First-principles data

According to LDA, cubic zinc-blende ZnO with 16.7% of the cations substituted by Na and 16.7% by In (stress-free, one quasi-random Zn32Na8In8O48 cell) (remark: the same calculation in HSE06 missed its lab check) has a theoretical band gap (counting any defect levels) of 0.31 eV.